First-principles data

## Y3Mg3PdAu2 in P-62m, 197Au Mössbauer spectrum
r²SCAN results
Au quadrupole splitting: 1.66 mm/s
principal component of the electric field gradient at the gold site: 15.7 ×10²¹ V/m²
EFG asymmetry (Au): 0.00

## Nb6Cr5Mn in Immm
r²SCAN results
mean atomic spin moment of manganese including its induced spin density: 0.65 Bohr magnetons

## anatase (titanium dioxide), O_i defect
r²SCAN with HSE06 band edges results
remark: further charges may be stable
PL FWHM (300 K, electron capture, initial charge +3): 0.73 eV

## CaTi2Ir2 in I4/mmm
r²SCAN results
principal component of the electric field gradient at the iridium site: -31.9 ×10²¹ V/m²
EFG asymmetry (Ir): 0.00
magnitude of e²qQ/h at the Ir site: 629 MHz
highest zero-field quadrupole resonance frequency of the Ir nuclei: 314 MHz

## Ba2ScGaSe5 in Cmc21, no. 36
r²SCAN+rVV10 results
rms vibrational amplitude of Ga in the a direction at 298 K: 0.098 angstrom
√⟨u_b²⟩ of Ga at 298 K: 0.107 angstrom
rms thermal displacement of Ga atoms parallel to c at 298 K: 0.112 angstrom
rms vibrational amplitude of Se in the a direction at 298 K: 0.096 angstrom
√⟨u_b²⟩ of Se at 298 K: 0.106 angstrom
rms thermal displacement of Se atoms parallel to c at 298 K: 0.106 angstrom

## dolomite (calcium magnesium carbonate), Co_Mg defect, in the growth that favours it most
r²SCAN with HSE06 band edges results
defect formation energy at mid-gap: 0.03 eV

## sodium sulfite in P-3, no. 147, at 300 K
r²SCAN results
4ph percentage of the scattering rate of heat-carrying modes: 26
wave-like tunneling share of κL in percent: 31

## Hf2Co3Ir in R-3m
r²SCAN results
principal component of the electric field gradient at the iridium site: -22.1 ×10²¹ V/m²
EFG asymmetry (Ir): 0.00
magnitude of e²qQ/h at the Ir site: 436 MHz
highest zero-field quadrupole resonance frequency of the Ir nuclei: 218 MHz

## clinopyroxene CaMgGe2O6, Li_Mg defect
r²SCAN with HSE06 band edges results
ε(3+/2+) − Ev: 0.42 eV

## Ti6ZnSb in Pm-3, no. 200
r²SCAN results
total magnetic moment per atom: 0.14 μ_B/atom

## CuAu in C2/m, no. 12, 197Au Mössbauer effect
r²SCAN results
Au quadrupole splitting: 0.68 mm/s
principal component of the electric field gradient at the gold site: 6.15 ×10²¹ V/m²
EFG asymmetry (Au): 0.54

## Hf4RhIr2 in R-3m, no. 166, 193Ir Mössbauer effect
r²SCAN results
Ir quadrupole splitting: 0.51 mm/s
principal component of the electric field gradient at the iridium site: 3.32 ×10²¹ V/m²
EFG asymmetry (Ir): 0.00

## VCr3Pt12 in P4/mmm, no. 123
r²SCAN + SOC results
magnetic anisotropy constant K: -0.23 MJ/m³
E_MCA: -0.084 meV per magnetic atom

## Zr4PtGa in P4/mcc
r²SCAN results
computed band gap: 0.00 eV

## HfTi2IrAu2Al3 in Amm2, no. 38, 197Au Mössbauer effect
r²SCAN results
Au quadrupole splitting: -1.09 mm/s
principal component of the electric field gradient at the gold site: -9.26 ×10²¹ V/m²
EFG asymmetry (Au): 0.84

## YIrCuSi2 in I-4m2, no. 119, 193Ir Mössbauer effect
r²SCAN results
Ir quadrupole splitting: -2.21 mm/s
principal component of the electric field gradient at the iridium site: -14.3 ×10²¹ V/m²
EFG asymmetry (Ir): 0.00

## BaOs2P2 in I4/mmm, no. 139
r²SCAN results
principal component of the electric field gradient at the osmium site: 24.8 ×10²¹ V/m²
EFG asymmetry (Os): 0.00

## AuAsTe in Ima2, no. 46, 197Au Mössbauer effect
r²SCAN+rVV10 results
Au quadrupole splitting: 3.19 mm/s
principal component of the electric field gradient at the gold site: 29.8 ×10²¹ V/m²
EFG asymmetry (Au): 0.25

## Rb2NaMoCl6 in Fm-3m, no. 225
r²SCAN + SOC results
orbital contribution to the Cl magnetic moment with spins oriented along the c axis: 0.002 Bohr magnetons
orbital moment μL of Cl for spins parallel to the a axis: 0.002 Bohr magnetons

## In5S5Br in Pmn21, no. 31, positive charge carriers (holes)
HSE06 + SOC results
thermopower S with 1e+21 carriers/cm³ at 300 K: 19 μV K⁻¹

## Cr2AlB2 in P4/mbm, no. 127
r²SCAN + SOC results
orbital contribution to the Cr magnetic moment with spins oriented along the c axis: 0.008 Bohr magnetons

## iron(II) dihydrogen diphosphate in C2/c, no. 15, at 600 K
r²SCAN+U results
phonon thermal conductivity along the a axis: 2.3 W m⁻¹ K⁻¹
lattice thermal conductivity along [010]: 2.5 W m⁻¹ K⁻¹
lattice thermal conductivity along the c axis: 2.0 W m⁻¹ K⁻¹

## LiSiON in Pca21
r²SCAN results
upper limit of the energy barrier to polarisation reversal: 185 meV per atom
upper limit on the depth of the polar energy well: 185 meV per atom
ideal polarisation reversal field (upper limit): 56.9 MV/cm

## Cs3Bi2Br9 in P-3m1, Gd on Bi's site, in the growth that favours it most
r²SCAN+rVV10 with HSE06 band edges results
remark: further charges may be stable
defect formation energy at mid-gap: 0.12 eV